Computed values

CdSiAsP (I212121, no. 24) by r²SCAN → total magnetic moment per atom 0.00 Bohr magnetons per atom
HfNi5 (F-43m, no. 216) by r²SCAN+rVV10 → total magnetic moment per atom 0.24 Bohr magnetons per atom
Pm3Tm (P63/mmc) by r²SCAN (remark: 4f moments left out) → total magnetic moment per atom 0.00 Bohr magnetons per atom
Ga2GeTe (I-42d, no. 122) by HSE06+D3 → total magnetic moment per atom 0.00 Bohr magnetons per atom
Ba7As3 (P63mc, no. 186) by r²SCAN (remark: the magnetic order is undecided) → total magnetic moment per atom 0.10 Bohr magnetons per atom
anorpiment (arsenic trisulfide) by r²SCAN+rVV10 → total magnetic moment per atom 0.00 Bohr magnetons per atom
ZnFeCrO4 spinel (Imma, no. 74) by r²SCAN (remark: the magnetic order is undecided) → total magnetic moment per atom 0.29 Bohr magnetons per atom
Mg3CdS4 (Pmn21, no. 31) by r²SCAN+rVV10 → total magnetic moment per atom 0.00 Bohr magnetons per atom
Sr3Mg2In (P-3m1, no. 164) by r²SCAN → total magnetic moment per atom 0.00 Bohr magnetons per atom
KBaAg2Te4 (I4mm) by r²SCAN+rVV10 → total magnetic moment per atom 0.00 Bohr magnetons per atom
IrTe6I3 (R-3c) by rev-vdW-DF2 → total magnetic moment per atom 0.00 Bohr magnetons per atom
MgCdSe2 (Pna21, no. 33) by r²SCAN → total magnetic moment per atom 0.00 Bohr magnetons per atom
HfZrO4 (HZO) (P21/c, no. 14) by r²SCAN+rVV10 → total magnetic moment per atom 0.00 Bohr magnetons per atom
LiTlTe (P4/nmm, no. 129) by HSE06+D3 → total magnetic moment per atom 0.00 Bohr magnetons per atom
Sc2ZrN3 (Immm, no. 71) by r²SCAN+rVV10 → total magnetic moment per atom 0.00 Bohr magnetons per atom
Sr3Sn4 (Cmcm, no. 63) by r²SCAN → total magnetic moment per atom 0.00 Bohr magnetons per atom
AgClF (C2/c, no. 15) by HSE → total magnetic moment per atom 0.00 Bohr magnetons per atom
ZrRhGe (Pnma, no. 62) by r²SCAN → total magnetic moment per atom 0.00 Bohr magnetons per atom
Li4NCl (R-3m, no. 166) by HSE → total magnetic moment per atom 0.00 Bohr magnetons per atom
AcVO4 (I41/amd, no. 141) by r²SCAN+rVV10 → total magnetic moment per atom 0.00 Bohr magnetons per atom
Cs2Li2GeO4 (P-1) by r²SCAN → total magnetic moment per atom 0.00 Bohr magnetons per atom
MnFeAl4 (P4/mmm, no. 123) by r²SCAN → total magnetic moment per atom 0.00 Bohr magnetons per atom
Al4SiC4 (P63mc) by r²SCANh → total magnetic moment per atom 0.00 Bohr magnetons per atom
Aurivillius-phase Sr2Bi4Ti5O18 (Aea2, no. 41) by r²SCAN+rVV10 → total magnetic moment per atom 0.00 Bohr magnetons per atom